CrSnO2 (R-3m), N dopant on an O site, 1 in 14; DFT (PBEsol) (remark: doubtful); net spin moment of the cell 20.2 μB
Al2PAs (R3m), neutral As vacancy (site 4 of 4), 48-atom cell; optB88-vdW (remark: doubtful: the moment doesn't fit the electron count, so bands are partly filled on this k-mesh); net spin moment of the cell 0.867 μB; largest spin moment on one atom 0.204 μB